Calculated properties

Q: What does DFT (PBEsol) give for tin on the indium site in Ag2BiInS4 (Pmn2_1) (1 in 4)?
A: The substitution energy is 0.88 eV.

Task: estimate the MACE-MPA-0 (machine-learned potential) result for palladium on the ruthenium site in La2RuNi3Si4 (P-4m2) (1 in 4).
Answer: substitution energy -0.13 eV

Q: What does HSE06+D3(BJ) give for tungsten on the germanium site in GeS2 (P4_2/nmc) (1 in 8) (remark: doubtful: it includes the strain energy of another functional's geometry)?
A: The substitution energy is 1.17 eV.

Q: What does optB86b-vdW give for bismuth on the lead site (site 2 of 3) in Pb6STe5 (P-3m1) (1 in 24) (remark: doubtful: it includes the strain energy of another functional's geometry)?
A: The substitution energy is 0.77 eV.

Task: estimate the r²SCAN+rVV10 result for yttrium on the scandium site in ScIn3S6 (P2_1/m) (1 in 4).
Answer: substitution energy -0.99 eV

Q: What does DFT (r2SCAN) give for calcium on the cadmium site in chalcopyrite CdSnP2 (I-42d) (1 in 8)?
A: The substitution energy is -1.24 eV.

Task: estimate the DFT (PBEsol) result for magnesium on the aluminum site (next to 4 N) in Al3N2As (P6_3mc) (1 in 24).
Answer: substitution energy -0.86 eV

Q: What does MACE-MPA-0 (machine-learned potential) give for arsenic on the nitrogen site in L-Mg2NF (1 in 10)?
A: The substitution energy is 2.68 eV.

Task: estimate the r²SCAN+SOC result for Au substituting for Ir (next to 10 Ir and 2 Rh) in Ir7Rh (Fm-3m) (1 in 28) (remark: doubtful).
Answer: substitution energy 0.96 eV

Task: estimate the mBEEF result for Zr substituting for Hf in YHfGe (P4/nmm) (1 in 8) (remark: doubtful: it includes the strain energy of another functional's geometry).
Answer: substitution energy -0.18 eV

Task: estimate the hybrid DFT (HSE06) result for aluminum on the silicon site (next to 1 Mo, 5 Si and 4 W) in HfW2MoSi8 (Fmmm) (1 in 16) (remark: doubtful: it includes the strain energy of another functional's geometry).
Answer: substitution energy 0.23 eV

Task: estimate the DFT (PBEsol) result for silicon on the cobalt site in PtCoO2 (R-3m) (1 in 7).
Answer: substitution energy -3.21 eV

Task: estimate the SevenNet-l3i5 (machine-learned potential) result for cesium on the barium site (6-fold site) in Ba2TiO4 (P2_1/c) (1 in 8).
Answer: substitution energy 3.56 eV

Task: estimate the DFT (PBEsol) result for Br substituting for Te (site 2 of 3) in Zn2SeTe (Cm) (1 in 9) (remark: doubtful).
Answer: substitution energy 0.61 eV

Task: estimate the DFT (PBEsol) result for gallium on the cadmium site (site 1 of 2) in Mg2CdZnO4 (Pm) (1 in 4).
Answer: substitution energy -1.50 eV

Task: estimate the SevenNet-0 (machine-learned potential) result for phosphorus on the nitrogen site (site 2 of 2) in Zr4InN3 (P6_3/mmc) (1 in 18).
Answer: substitution energy 1.54 eV